Formula; Symmetry; Case; Method; Result
Na2NiTiO4; Pmma; -; r2SCAN+U; formation enthalpy -2.29 eV/atom
TlMnCl3; Pnma, #62; -; r2SCAN+U; "largest altermagnetic splitting between spin-up and spin-down bands 0.14 eV; mean altermagnetic band splitting 0.012 eV; E(lowest non-altermagnetic order) − E(lowest altermagnetic order) 5.0 meV per magnetic atom"
PbP2O6; P-31m, #162; -; HSEsol; net spin moment 0.00 Bohr magnetons per atom
TmCoNi3B4; Pmm2, #25; spin-unpolarized; PBE; formation enthalpy -0.47 eV/atom